| crystal | system | method | remark | result |
|---|---|---|---|---|
| O vacancy near the amorphous SiO2/β-Ga2O3(010) interface | 0.4 Å into the amorphous SiO2 from interface 1, at a site bonded to 2 Ga + 1 Si | TASK | one site in one model; not converged with the cell's size; the same calculation in HSE06 missed its lab check | effective correlation energy U (charge +1) -1.07 eV |
| Si vacancy near the SiO2/Si0.75Ge0.25(110) interface (Si0.75Ge0.25 strained to Si) | 0.8 Å into the Si0.75Ge0.25 from interface 2, at a site bonded to 1 O + 3 Si | r2SCAN meta-GGA | one site in one model; includes a wider rearrangement of the stack; its rebonding leaves an atom further out short of a bond; not converged with the cell's size; the same calculation in HSE06 missed its lab check | effective correlation energy U (charge 0) 1.73 eV |
| substitutional N on an O site near the amorphous SiO2/amorphous InGaZnO4 interface | 6.5 Å into the amorphous InGaZnO4 from interface 1, at a site bonded to 1 Ga + 1 In + 1 Zn | r2SCAN meta-GGA | one site in one model; includes a wider rearrangement of the stack; not converged with the cell's size; an unsure charge correction; its depth differs with its charge; the same calculation in HSE06 missed its lab check | effective correlation energy U (charge +2) 0.41 eV |
| Si on C's site near the interface of nitrided SiO2 on the polar faces of 4H-SiC | 3.1 Å into the 4H-SiC from interface 2, the C face, (000-1), of 4H-SiC against nitrided SiO2, at a site bonded to 4 Si | HSE06 hybrid DFT | one site in one model; this method missed its lab check | effective correlation energy U (charge -1) -0.58 eV |
| substitutional N on an O site near the amorphous HfO2/amorphous InGa3Zn2O8 interface | 5.5 Å into the amorphous HfO2 from interface 1, at a site bonded to 4 Hf | TASK | one site in one model; includes a wider rearrangement of the stack; the same calculation in HSE06 missed its lab check | effective correlation energy U (charge +2) 0.58 eV; effective correlation energy U (charge +1) -0.70 eV; effective correlation energy U (charge 0) 0.20 eV |
| Ge vacancy near the Ge/Si(001) interface with the Ge pseudomorphic | 5.1 Å into the Ge from interface 1, at a site bonded to 4 Ge | HISS | one site in one model; the same calculation in HSE06 missed its lab check | effective correlation energy U (charge -1) 0.28 eV |
| substitutional Ta on an Hf site near the amorphous HfO2/amorphous SiO2 interface | 0.1 Å into the amorphous HfO2 from interface 2, at a site bonded to 7 O | r2SCAN meta-GGA | one site in one model; includes a wider rearrangement of the stack; the same calculation in HSE06 missed its lab check | effective correlation energy U (charge 0) -0.41 eV |
| an O vacancy near the interface of amorphous ZrO2 on amorphous SiO2 | 4.0 Å into the amorphous ZrO2 from interface 2, at a site bonded to 3 Zr | HISS | one site in one model; a nearby site is lower; a lower state of another sort isn't counted; a lower structure may be missing; the same calculation in HSE06 missed its lab check | effective correlation energy U (charge +1) 0.60 eV |
| near-interface N vacancy in Al2SiO5/GaN(0001) | 3.5 Å into the GaN from interface 2, the N face, (000-1), of GaN against Al2SiO5, at a site bonded to 4 Ga | TASK | one site in one model; the same calculation in HSE06 missed its lab check | effective correlation energy U (charge 0) -0.30 eV |
| V_O defect in the interface region of a-La2O3 on a-HfO2 | 1.2 Å into the amorphous La2O3 from interface 1, at a site bonded to 1 Hf + 3 La | r2SCAN meta-GGA | one site in one model; the same calculation in HSE06 missed its lab check | effective correlation energy U (charge 0) 0.61 eV; effective correlation energy U (charge -1) 0.25 eV |
| V_Ga near the SiO2/GaN(1-100) interface | 6.3 Å into the GaN from interface 1, at a site bonded to 4 N | TASK | one site in one model; the defect moves or rebonds away from this site; a broken-symmetry spin state; the same calculation in HSE06 missed its lab check | effective correlation energy U (charge +2) -1.34 eV; effective correlation energy U (charge +1) 0.58 eV |
| Si in place of C close to the boundary between the Al2O3 film and the 4H-SiC(0001) substrate | 0.5 Å into the 4H-SiC from interface 2, the C face, (000-1), of 4H-SiC against Al2O3, at a site bonded to 1 O + 3 Si | HSE06 hybrid DFT | one site in one model; involves a charge that breaks a bond of the interface's own; not converged with the cell's size; this method missed its lab check | effective correlation energy U (charge 0) 1.37 eV; effective correlation energy U (charge -1) -0.65 eV |
| amorphous indium zinc oxide (In:Zn = 1:5 in atomic ratio) with interstitial oxygen | at a site where it rests at charge 0 as a peroxide ion, with O bonded to In at 2.16 Å, In at 2.21 Å, and O bonded to Zn at 1.97 Å, Zn at 2.00 Å | HSE06 (relaxed in HSE06) | a learned potential made the glass; not checked against measurements, and a related check on crystals missed; one site in one model; includes a lasting rearrangement of the glass; a lower form of another sort isn't counted | effective correlation energy U -0.55 eV |
| an Al vacancy near the interface of Al2O3 on Al0.25Ga0.75N(0001) | 3.4 Å into the Al0.25Ga0.75N from interface 1, the Ga face, (0001), of Al0.25Ga0.75N against Al2O3, at a site bonded to 4 N | r2SCAN meta-GGA | one site in one model; the defect moves or rebonds away from this site; a broken-symmetry spin state; the same calculation in HSE06 missed its lab check | effective correlation energy U (charge +2) -0.70 eV; effective correlation energy U (charge +1) 0.36 eV |
| N on Si's site near the interface of pseudomorphic Si0.75Ge0.25 on Si(001) | 0.3 Å into the Si0.75Ge0.25 from interface 1, at a site bonded to 1 Ge + 3 Si | TASK | one site in one model; the same calculation in HSE06 missed its lab check | effective correlation energy U (charge 0) 0.66 eV |
| near-interface Ga vacancy in a pseudomorphic Al0.25Ga0.75N/GaN(0001) heterostructure | 1.6 Å into the Al0.25Ga0.75N from interface 1, the Ga face, (0001), of GaN against Al0.25Ga0.75N, at a site bonded to 4 N | HISS | one site in one model; the defect moves or rebonds away from this site; the same calculation in HSE06 missed its lab check | effective correlation energy U (charge +3) 0.91 eV |
| interstitial Cu near the interface of amorphous HfO2 on amorphous In3GaZn2O8 | 0.5 Å into the amorphous In3GaZn2O8 from interface 2, bonded to 4 O + 1 Zn at charge +3, bonded to 2 O + 1 Zn at charge +1 | r2SCAN meta-GGA | one site in one model; includes a wider rearrangement of the stack; not converged with the cell's size | effective correlation energy U (charge +2) 1.21 eV |
| self-trapped holes (a peroxide at charge +2) in amorphous Ga-Zn oxide (Ga:Zn = 5:1) | on atoms within a few Å of an O site at the top of the valence band, originally bonded to Ga at 1.82 Å, Ga at 1.86 Å, Ga at 1.92 Å | HSE06 (relaxed in HSE06) | a learned potential made the glass; not checked against measurements, and a related check on crystals missed; one site in one model | effective correlation energy U -1.36 eV |
| missing aluminum atom near the interface of Al0.5Ga0.5N coherently grown on GaN(0001) | 1.6 Å into the Al0.5Ga0.5N from interface 1, the Ga face, (0001), of GaN against Al0.5Ga0.5N, at a site bonded to 4 N | HSE06 hybrid DFT | one site in one model; this method missed its lab check | effective correlation energy U (charge -1) 0.39 eV; effective correlation energy U (charge -2) 0.37 eV |